Calculated properties

| Compound | Symmetry | Functional | Remark | Computed largest energy gap near the Fermi level [eV] |
|---|---|---|---|---|
| MoSn₂O₆ | P4₂/mnm | HSE06 | doubtful | 1.587 |